DFT results

Within PBEsol+DMFT at 600 K, paramagnetic, pyrochlore Gd₂Ru₂O₇ is found to have an instantaneous on-site magnetic moment m_inst (DMFT) of 2.058 μB, a DMFT persistent local moment of 1.64 μB and an Eg (DMFT, paramagnetic) of 0.0 eV. tetragonal Ti₄VN₄ (titanium vanadium nitride) (space group I4/m, no. 87) was studied in PBEsol+DMFT at 600 K, paramagnetic, where its instantaneous on-site magnetic moment m_inst (DMFT) equals 2.052 μB, its DMFT persistent local moment equals 0.87 μB and its Eg (DMFT, paramagnetic) equals 0.0 eV. orthorhombic CaRuO₃ (calcium ruthenium oxide) (space group Pnma, no. 62) was studied in r²SCAN+DMFT at 600 K, paramagnetic, where its instantaneous on-site magnetic moment m_inst (DMFT) equals 1.86 μB, its DMFT persistent local moment equals 1.24 μB and its Eg (DMFT, paramagnetic) equals 0.0 eV. As measured, it has a band gap of 0 eV (a metal, no gap). Ba2CuIrO6 (space group I4/m) was studied in PBEsol+DMFT at 600 K, paramagnetic, where its instantaneous on-site magnetic moment m_inst (DMFT) equals 0.948 μB, its DMFT persistent local moment equals 0.83 μB and its Eg (DMFT, paramagnetic) equals 0.0 eV. Within PBEsol+DMFT at 600 K, paramagnetic, rhombohedral CaNi₄O₈ (calcium nickel oxide) (space group R3̄m, no. 166) is found to have an instantaneous on-site magnetic moment m_inst (DMFT) of 1.845 μB, a DMFT persistent local moment of 1.78 μB and an Eg (DMFT, paramagnetic) of 0.8 eV. tetragonal CaNiBN (space group P4/nmm, no. 129) was studied in r²SCAN+DMFT at 600 K, paramagnetic, where its instantaneous on-site magnetic moment m_inst (DMFT) equals 0.780 μB, its DMFT persistent local moment equals 0.01 μB and its Eg (DMFT, paramagnetic) equals 0.0 eV. tetragonal Eu₂CoRu₃Ge₄ (europium cobalt ruthenium germanide) (space group P4̄m2, no. 115) was studied in PBEsol+DMFT at 600 K with a fixed double counting and no 4f levels on divalent Eu, where its instantaneous on-site magnetic moment m_inst (DMFT) equals 1.449 μB and its DMFT persistent local moment equals 0.12 μB.